Computed values

Compound  Space group  Case  Method  Result
Sr2Pd4Zn5  Fmmm  In substituting for Zn (site 3 of 3), 1 in 15  r2SCAN  a 5.516 angstrom; unit-cell edge length b 9.842 angstrom; lattice parameter c 16.05 angstrom; mean distance between the dopant and its 6 nearest neighbours 2.715 angstrom; ΔV_atom/V_atom 1.575 %
cubic NbBaO₃  -  Ge at the Nb position (Ge_Nb), 12.5% Ge substitution  r2SCAN  a 4.079 angstrom; mean distance between the dopant and its 6 nearest neighbours 1.946 angstrom; ΔV_atom/V_atom -1.546 %
anticotunnite Mg₂Si  -  Sn at the Si position (Sn_Si), substituted fraction x = 1/16  r2SCAN  a 7.030 angstrom; unit-cell edge length b 4.213 angstrom; lattice parameter c 8.024 angstrom; mean distance between the dopant and its 9 nearest neighbours 2.942 angstrom; ΔV_atom/V_atom 1.334 %
Y2ZnGeN4  Pm  C substituting for N (next to 2 Ge), 1 in 16  r2SCAN  a 5.319 angstrom; unit-cell edge length b 3.489 angstrom; lattice parameter c 6.827 angstrom; mean distance between the dopant and its 2 nearest neighbours 2.054 angstrom; ΔV_atom/V_atom 1.041 %
Rh5Pt7  C2/m  -  r2SCAN  a 11.66 angstrom; unit-cell edge length b 3.869 angstrom; lattice parameter c 8.706 angstrom
W2Mo2Se3Te5  P3m1  -  r2SCAN+rVV10  a 3.454 angstrom; lattice parameter c 27.59 angstrom
InPd₂Ce₂  P4/mbm  Ge at the In position (Ge_In), substituted fraction x = 1/6  PBEsol  a 7.630 angstrom; lattice parameter c 3.774 angstrom; mean distance between the dopant and its 14 nearest neighbours 3.306 angstrom; ΔV_atom/V_atom -1.006 %
AlB2P3  P63mc  Si substituting for B (site 2 of 2), 1 in 16  r2SCAN  a 3.420 angstrom; lattice parameter c 17.43 angstrom; mean distance between the dopant and its 4 nearest neighbours 2.231 angstrom; ΔV_atom/V_atom 1.997 %
Al₂Ga₄P₃Sb₃  Pm  Si at the Ga position (Si_Ga) (next to 1 P and 3 Sb), substituted fraction x = 1/8  r2SCAN  a 7.115 angstrom; unit-cell edge length b 4.126 angstrom; lattice parameter c 10.05 angstrom; mean distance between the dopant and its 4 nearest neighbours 2.500 angstrom; ΔV_atom/V_atom 0.143 %
SrMgAu2Zn2  P-3m1  -  r2SCAN  a 4.495 angstrom; lattice parameter c 7.224 angstrom; ρ 8.364 g/cm^3; mean nearest-neighbour distance 2.785 angstrom; shortest interatomic distance d_min 2.596 angstrom
Mo₃Ta  Fm3̄m  -  r2SCAN  a 6.364 angstrom; ρ 12.08 g/cm^3; mean nearest-neighbour distance 2.756 angstrom; shortest interatomic distance d_min 2.756 angstrom
InCd₂SbO₆  R3  Al at the Cd position (Al_Cd) (3-fold site), substituted fraction x = 1/6  r2SCAN  a 5.479 angstrom; lattice parameter c 14.44 angstrom; mean distance between the dopant and its 3 nearest neighbours 1.957 angstrom; ΔV_atom/V_atom -0.598 %
AlGaInN₃  P6₃mc  Ti at the In position (Ti_In), substituted fraction x = 1/8  r2SCAN  a 3.255 angstrom; lattice parameter c 16.10 angstrom; mean distance between the dopant and its 4 nearest neighbours 1.939 angstrom; ΔV_atom/V_atom -0.677 %
Sr2IrCoSi2  P-4m2  Ru substituting for Ir, 1 in 4  r2SCAN  a 4.016 angstrom; lattice parameter c 8.908 angstrom; mean distance between the dopant and its 4 nearest neighbours 2.307 angstrom; ΔV_atom/V_atom 0.259 %
Ga5Al2As6Sb  R3m  -  r2SCAN  a 4.059 angstrom; lattice parameter c 69.69 angstrom
BaH₅O₃Br  P4/nmm  N at the O position (N_O) (1-fold site), substituted fraction x = 1/12  r2SCAN+D3(BJ)  a 4.570 angstrom; lattice parameter c 11.71 angstrom; avg. dopant–NN distance 1.020 angstrom; ΔV_atom/V_atom 0.975 %